First-principles data

When the Σ7 (111) twist grain boundary in fluorite CoSi2 is calculated with r2SCAN + Landauer transport (remark: this method missed its lab check on pure metals' clean boundaries), the specific resistance is 1.96 fΩ m², the mean electron reflection probability is 61.9 % and the Landauer conductance per area is 0.3149 ×10¹⁵ S/m².
We ran r2SCAN + Landauer transport on the [1-100] symmetric tilt grain boundary with boundary plane (22-43) in hcp Ru (remark: this method missed its lab check) and found that its specific resistance is 0.580 fΩ m², its mean electron reflection probability is 48.7 % and its Landauer conductance per area is 0.8387 ×10¹⁵ S/m².
When the CSL Σ=3 asymmetric tilt boundary in fcc Al, with (11 11 -7) of one grain facing (-1 -1 17) of the other and a common [1-10] tilt axis is calculated with LAK + Landauer transport (remark: the same calculation in r2SCAN missed its lab check; may include another fault beside the boundary; a lower structure may exist), the specific resistance is 0.243 fΩ m², the mean electron reflection probability (incident from the (11 11 -7) grain) is 23.2 %, the mean electron reflection probability (incident from the (-1 -1 17) grain) is 27.5 % and the Landauer conductance per area is 1.043 ×10¹⁵ S/m².
When the Σ19 (331)[1-10] symmetric tilt grain boundary in CsCl-type RuAl is calculated with LAK + Landauer transport (remark: the same calculation in r2SCAN missed its lab check on pure metals' clean boundaries), the specific resistance is 1.11 fΩ m², the mean electron reflection probability is 60.3 % and the Landauer conductance per area is 0.5428 ×10¹⁵ S/m².
When the Σ55 (756)[11-2] symmetric tilt grain boundary in bcc Mo is calculated with r2SCAN + Landauer transport (remark: this method missed its lab check; may not be converged), the specific resistance is 0.787 fΩ m², the mean electron reflection probability is 48.7 % and the Landauer conductance per area is 0.6190 ×10¹⁵ S/m².
We ran PBEsol + Landauer transport on the bcc W(110)/H/bcc W(110) junction with 12.3 H atoms per nm² (stacking from bottom to top, close-packed rows parallel) (remark: the same calculation in r2SCAN missed its lab check on sharp joins of pure metals; an idealized interface; a lower structure may exist) and found that its specific resistance is 0.433 fΩ m², its mean electron reflection probability is 27.8 % and its Landauer conductance per area is 0.6424 ×10¹⁵ S/m².
When the Σ29 (520)[001] symmetric tilt grain boundary in fcc Au is calculated with PBEsol + Landauer transport (remark: the same calculation in r2SCAN missed its lab check), the specific resistance is 0.280 fΩ m², the mean electron reflection probability is 20.0 % and the Landauer conductance per area is 0.7139 ×10¹⁵ S/m².
When the bcc Mo(110) / Pnma Ru2Si(010) junction (bottom-to-top order, 11:2 surface-cell match, maximum strain 0.4%, 6° twist between close-packed rows of successive crystals) is calculated with LAK + Landauer transport (remark: the same calculation in r2SCAN missed its lab check on sharp joins of pure metals; an idealized interface; may not be converged), the specific resistance is 1.50 fΩ m², the mean electron reflection probability (incident from the lower Mo) is 65.3 %, the mean electron reflection probability (incident from the upper Ru2Si) is 49.7 % and the Landauer conductance per area is 0.3826 ×10¹⁵ S/m².
We ran r2SCAN + Landauer transport on the fcc Cu(001) / 7 F atoms per nm² / fcc Cu(001) junction (listed from the bottom up, close-packed rows parallel) (remark: this method missed its lab check on sharp joins of pure metals; an idealized interface) and found that its specific resistance is 0.671 fΩ m², its mean electron reflection probability is 42.7 % and its Landauer conductance per area is 0.6368 ×10¹⁵ S/m².
We ran PBEsol + Landauer transport on the C54 TiSi2(001) / 6.8 C atoms per nm² / C54 TiSi2(001) junction (listed from the bottom up, close-packed rows parallel, with a the shortest axis and c the longest) (remark: the same calculation in r2SCAN missed its lab check on sharp joins of pure metals; an idealized interface; a lower structure may exist) and found that its specific resistance is 2.80 fΩ m², its mean electron reflection probability is 60.1 % and its Landauer conductance per area is 0.2147 ×10¹⁵ S/m².
We ran r2SCAN + Landauer transport on the asymmetric 48.9° grain boundary (1 -4 0)/(-10 -2 7) (Σ51) in CsCl-type ScAl (remark: this method missed its lab check on pure metals' clean boundaries; a lower structure may exist; may depend on the cell's size) and found that its specific resistance is 4.16 fΩ m², its mean electron reflection probability (incident from the (1 -4 0) grain) is 61.1 %, its mean electron reflection probability (incident from the (-10 -2 7) grain) is 61.6 % and its Landauer conductance per area is 0.1476 ×10¹⁵ S/m².
When the Σ83 (735)[11-2] symmetric tilt grain boundary in rock-salt HfN is calculated with LAK + Landauer transport (remark: the same calculation in r2SCAN missed its lab check on pure metals' clean boundaries), the specific resistance is 2.34 fΩ m², the mean electron reflection probability is 73.0 % and the Landauer conductance per area is 0.3124 ×10¹⁵ S/m².
We ran LAK + Landauer transport on the bcc Mo(110) / C2/m CuAl(010) junction (listed from the bottom up, matched at 19:2 surface cells, strained by up to 0.6%, each crystal's close-packed rows turned from the last one's by 2°) (remark: the same calculation in r2SCAN missed its lab check on sharp joins of pure metals; an idealized interface) and found that its specific resistance is 2.05 fΩ m², its mean electron reflection probability (incident from the lower Mo) is 72.7 %, its mean electron reflection probability (incident from the upper CuAl) is 51.7 % and its Landauer conductance per area is 0.3036 ×10¹⁵ S/m².
When the interface between bcc tantalum (110) and fcc iridium (111) (bottom-to-top order, 5:6 surface-cell match, maximum strain 0.6%, 19° twist between close-packed rows of successive crystals) is calculated with PBEsol + Landauer transport (remark: the same calculation in r2SCAN missed its lab check; an idealized interface), the specific resistance is 0.746 fΩ m², the mean electron reflection probability (incident from the lower Ta) is 55.8 %, the mean electron reflection probability (incident from the upper Ir) is 59.6 % and the Landauer conductance per area is 0.7735 ×10¹⁵ S/m².
When the fcc Cu(001) / bcc Mo(001) junction (listed from the bottom up, matched at 8:5 surface cells, strained by up to 0.8%, each crystal's close-packed rows turned from the last one's by 18°) is calculated with r2SCAN + Landauer transport (remark: this method missed its lab check; an idealized interface; it has moments that may be an artifact), the specific resistance is 1.03 fΩ m², the mean electron reflection probability (incident from the lower Cu) is 52.5 %, the mean electron reflection probability (incident from the upper Mo) is 57.0 % and the Landauer conductance per area is 0.5301 ×10¹⁵ S/m².
When the Si-terminated fluorite CoSi2(111) / about 5 Å of melt-quenched TaN / Si-terminated fluorite CoSi2(111) junction (mean of 3 small samples, listed from the bottom up, close-packed rows parallel, the two leads aligned) is calculated with r2SCAN + Landauer transport (remark: this method missed its lab check on sharp joins of pure metals; a learned potential made the glass; the film has reacted with the leads), the specific resistance is 3.81 fΩ m².
We ran r2SCAN + Landauer transport on the fcc Cu(111) / AlAu2-terminated P21/m AuAl(101) junction (bottom-to-top order, 11:2 surface-cell match, maximum strain 2.1%, 7° twist between close-packed rows of successive crystals) (remark: this method missed its lab check on sharp joins of pure metals; an idealized interface) and found that its specific resistance is 0.923 fΩ m², its mean electron reflection probability (incident from the lower Cu) is 59.9 %, its mean electron reflection probability (incident from the upper AuAl) is 22.6 % and its Landauer conductance per area is 0.4474 ×10¹⁵ S/m².
When the bcc Mo(110) / 7.2 C atoms per nm² / hcp Ru(0001) junction (listed from the bottom up, matched at 14:15 surface cells, strained by up to 1.4%, each crystal's close-packed rows turned from the last one's by 11°) is calculated with r2SCAN + Landauer transport (remark: this method missed its lab check on sharp joins of pure metals; an idealized interface; a lower structure may exist), the specific resistance is 1.19 fΩ m², the mean electron reflection probability (incident from the lower Mo) is 55.8 %, the mean electron reflection probability (incident from the upper Ru) is 68.7 % and the Landauer conductance per area is 0.5215 ×10¹⁵ S/m².
We ran PBEsol + Landauer transport on the (22-41) twin boundary in WC-type WC (remark: the same calculation in r2SCAN missed its lab check on pure metals' clean boundaries) and found that its specific resistance is 12.0 fΩ m², its mean electron reflection probability is 78.5 % and its Landauer conductance per area is 0.06528 ×10¹⁵ S/m².
When the C11b MoSi2 grain boundary (asymmetric, 56°, planes (-1 1 -10)/(1 0 1)) is calculated with LAK + Landauer transport (remark: the same calculation in r2SCAN missed its lab check on pure metals' clean boundaries; a form of nearly equal energy has another resistance; sensitive to the cell, as the crystal has few channels), the specific resistance is 28.6 fΩ m², the mean electron reflection probability (incident from the (-1 1 -10) grain) is 76.6 %, the mean electron reflection probability (incident from the (1 0 1) grain) is 76.3 % and the Landauer conductance per area is 0.02674 ×10¹⁵ S/m².
When the CSL Σ=3 asymmetric tilt boundary in fcc Ir, with (44-5) of one grain facing (-2-27) of the other and a common [1-10] tilt axis is calculated with PBEsol + spin-orbit coupling + Landauer transport (remark: the same calculation in r2SCAN missed its lab check), the specific resistance is 0.595 fΩ m², the mean electron reflection probability (incident from the (44-5) grain) is 51.4 %, the mean electron reflection probability (incident from the (-2-27) grain) is 54.3 % and the Landauer conductance per area is 0.8887 ×10¹⁵ S/m².
When the Σ33 (554)[1-10] symmetric tilt grain boundary in bcc Ta is calculated with r2SCAN + Landauer transport (remark: this method missed its lab check), the specific resistance is 0.650 fΩ m², the mean electron reflection probability is 52.7 % and the Landauer conductance per area is 0.8114 ×10¹⁵ S/m².
When the Σ51 (117)[1-10] symmetric tilt grain boundary in CsCl-type IrAl is calculated with PBEsol + spin-orbit coupling + Landauer transport (remark: the same calculation in r2SCAN missed its lab check on pure metals' clean boundaries), the specific resistance is 5.64 fΩ m², the mean electron reflection probability is 64.2 % and the Landauer conductance per area is 0.1137 ×10¹⁵ S/m².
When the bcc W(110) / δ-Ni2Si(010) junction (bottom-to-top order, 9:2 surface-cell match, maximum strain 2.1%, 6° twist between close-packed rows of successive crystals) is calculated with LAK + Landauer transport (remark: the same calculation in r2SCAN missed its lab check on sharp joins of pure metals; an idealized interface), the specific resistance is 2.73 fΩ m², the mean electron reflection probability (incident from the lower W) is 65.3 %, the mean electron reflection probability (incident from the upper Ni2Si) is 65.5 % and the Landauer conductance per area is 0.2399 ×10¹⁵ S/m².